Formula & Symmetry & System & Functional & Result & expt. \\
\hline
Ca$_{2}$CN$_{2}$Te & P2/m & - & r²SCAN+rVV10 & density 3.44 g/cm³; energy above competing phases 56 meV/atom; cohesive energy 5.33 eV/atom & - \\
NaPF$_{6}$ & P312 & - & DFT (r2SCAN) & density 2.82 g/cm³; energy above competing phases -122 meV/atom; cohesive energy 4.17 eV/atom & NaPF6 (Fm-3m): density = 2.369 g/cm³ (298 K) \\
Ir$_{3}$ScB$_{2}$ & P6/mmm & NSP calculation & DFT (r2SCAN) & density 13.85 g/cm³; cohesive energy 6.98 eV/atom; states at Fermi level 0.26 per eV per atom & - \\
CrBa$_{3}$S$_{5}$ & P6$_{3}$/mcm & - & DFT (PBE) & density 4.60 g/cm³; energy above competing phases 87 meV/atom; cohesive energy 4.35 eV/atom; states at Fermi level 0.07 per eV per atom & - \\